First-principles data

With PET-OMAD-S (machine-learned potential), we obtain for hexagonal NaNbS2 in P6_3/mmc (-3% biaxial strain parallel to (10-10)) an energy relative to the unstrained cell of 16.02 meV/atom and a mean in-plane stress, positive in tension of -5.110 GPa.
With PBE, we obtain for monoclinic SnSi2O6 in C2 (uniaxially strained by -1.5% along [100]) an energy relative to the unstrained cell of 0.579 meV/atom and a uniaxial stress, positive in tension of -0.632 GPa.
With PET-OMat-S+D3(BJ) (machine-learned potential), we obtain for beta-gallium oxide (uniaxially strained by +2% along [010], zero transverse strain) an energy relative to the unstrained cell of 4.239 meV/atom and a uniaxial stress, positive in tension of 6.118 GPa.
With EAM (force field), we obtain for monoclinic NiAl5 in C2/m (+4.5% (001) biaxial strain, out-of-plane dimension fixed) an energy relative to the unstrained cell of 33.77 meV/atom and a mean in-plane stress, positive in tension of 7.390 GPa.
With PET-OMAD-S (machine-learned potential), we obtain for trigonal Sn7Si5 in P3m1 (-3% biaxial strain parallel to (0001)) an energy relative to the unstrained cell of 16.03 meV/atom and a mean in-plane stress, positive in tension of -3.102 GPa.
With PET-MAD-S 1.6 (machine-learned potential), we obtain for HfSiC2 in P3m1 (+3% biaxial strain in the (0001) plane, other dimensions held) an energy relative to the unstrained cell of 27.97 meV/atom and a mean in-plane stress, positive in tension of 10.59 GPa.
Calculations on orthorhombic VPtNi in Imm2 (uniaxially strained by +2% along [100]) with MACE-MPA-0 (machine-learned potential) yield an energy relative to the unstrained cell of 3.747 meV/atom and a uniaxial stress, positive in tension of 4.315 GPa.
With PET-OMat-S+D3(BJ) (machine-learned potential), we obtain for 4H-ZnS in P63mc (+1.5% biaxial strain in the (0001) plane, other dimensions held) an energy relative to the unstrained cell of 4.708 meV/atom and a mean in-plane stress, positive in tension of 2.537 GPa.
With PBEsol, we obtain for HfGeSi4N8 in Pm (+1.5% uniaxial strain along [010]) an energy relative to the unstrained cell of 3.022 meV/atom and a uniaxial stress, positive in tension of 5.566 GPa.
With PET-MAD-S 1.6 (machine-learned potential), we obtain for tetragonal Ag2InSn in P4/mmm (+2% biaxial strain parallel to (001)) an energy relative to the unstrained cell of 4.690 meV/atom and a mean in-plane stress, positive in tension of 1.657 GPa.
With PET-OMat-S+D3(BJ) (machine-learned potential), we obtain for monoclinic ordered MoS0.5SeTe0.5 in Pm (uniaxially strained by -1% along [010]) an energy relative to the unstrained cell of 0.988 meV/atom and a uniaxial stress, positive in tension of -1.575 GPa.
Calculations on orthorhombic copper(II) selenide (CuSe) in Cmcm (uniaxially strained by +1.5% along [001]) with PET-MAD-S 1.6 (machine-learned potential) yield an energy relative to the unstrained cell of 1.362 meV/atom and a uniaxial stress, positive in tension of 1.449 GPa.
With SevenNet-0 (machine-learned potential), we obtain for PtNiSi in F-43m (+1.5% biaxial strain in the (110) plane) an energy relative to the unstrained cell of 2.523 meV/atom and a mean in-plane stress, positive in tension of 1.782 GPa.
With LDA, we obtain for monoclinic Ga2AlBN4 in Pm (-3% biaxial strain parallel to (001)) an energy relative to the unstrained cell of 27.07 meV/atom and a mean in-plane stress, positive in tension of -15.81 GPa.
Calculations on rhombohedral ordered Ge0.9Si0.1 in R3m (uniaxially strained by -2% along [11-20]) with LDA yield an energy relative to the unstrained cell of 3.858 meV/atom and a uniaxial stress, positive in tension of -2.844 GPa.
Calculations on rhombohedral zinc tin nitride (ZnSnN2) in R3m (+1.5% biaxial strain parallel to (11-20)) with PBE+D3(BJ) yield an energy relative to the unstrained cell of 4.712 meV/atom and a mean in-plane stress, positive in tension of 3.561 GPa.
With CHGNet 0.3.0 (machine-learned potential), we obtain for cubic PtSnS in P2_13 (+1.12% [110]/[001] shear strain) an energy relative to the unstrained cell of 0.047 meV/atom and a shear stress of 0.091 GPa.
With PET-OMat-S (machine-learned potential), we obtain for orthorhombic ordered Mg0.5Cd0.5S0.25Se0.25Te0.5 in Pmm2 (-0.5% biaxial strain parallel to (001)) an energy relative to the unstrained cell of 0.202 meV/atom and a mean in-plane stress, positive in tension of -0.212 GPa.
Calculations on monoclinic ordered BiSbS0.5Te2.5 in Pm (uniaxially strained by +4.5% along [100]) with PBE+D3(BJ) yield an energy relative to the unstrained cell of 9.009 meV/atom and a uniaxial stress, positive in tension of 2.042 GPa.
Calculations on monoclinic Y2TaAsO8 in Cm (-2% biaxial strain parallel to (100)) with PBE yield an energy relative to the unstrained cell of 8.855 meV/atom and a mean in-plane stress, positive in tension of -5.755 GPa.
With PBE, we obtain for monoclinic ordered Hf0.25Ti0.75O2 in P2 (+1.5% biaxial strain parallel to (001)) an energy relative to the unstrained cell of 4.386 meV/atom and a mean in-plane stress, positive in tension of 4.431 GPa.
With PET-OMat-S (machine-learned potential), we obtain for orthorhombic ordered In0.5Al0.5P0.5Sb0.5 in Pmm2 (-2% biaxial strain parallel to (001)) an energy relative to the unstrained cell of 5.423 meV/atom and a mean in-plane stress, positive in tension of -1.594 GPa.
Calculations on rhombohedral PbSi5N8 in R-3m (+3% biaxial strain parallel to (0001)) with PBE yield an energy relative to the unstrained cell of 29.72 meV/atom and a mean in-plane stress, positive in tension of 15.72 GPa.
Calculations on tetragonal ordered Sc0.6Ga0.4N in I4/mmm (+3% biaxial strain parallel to (100)) with PBEsol yield an energy relative to the unstrained cell of 26.88 meV/atom and a mean in-plane stress, positive in tension of 13.21 GPa.